First-principles data

Si3H8* → SiH3SiH2* + SiH3* on the Ni/Si-terminated NiSi(010) surface (b < a < c)
functional: harmonic transition-state theory on RPBE//rev-vdW-DF2
remark: an adsorbate has partly split
log10 of the forward rate constant in s⁻¹ at 200 °C: 4.0
log10 of the forward rate constant in s⁻¹ at 300 °C: 5.4
log10 of the forward rate constant in s⁻¹ at 400 °C: 6.3

decomposition of surface-bound CF3 to surface-bound CF2 and fluorine adatom on Mo(110)
functional: harmonic transition-state theory on RPBE//rev-vdW-DF2
remark: further bonds break past the saddle
log10 of the forward rate constant in s⁻¹ at 200 °C: 12.5
log10 of the forward rate constant in s⁻¹ at 300 °C: 12.6
log10 of the forward rate constant in s⁻¹ at 400 °C: 12.7
log₁₀(k_−1/s⁻¹), reverse step, per site with θ = 1 for each reacting adsorbate, T = 300 °C: 4.1